{"formula": "orthorhombic CuScSe₃Sn", "sg": "Ama2", "xc": "r2SCAN", "E_f [eV per atom]": -0.99}